First-principles data

MgGa$_{2}$SiN$_{4}$ (space group I$\bar{4}$2m); DD-r2SCANH with spin-orbit coupling; E$_{g}$^dir − E$_{g}$ (DD-r2SCANH) 0.18 eV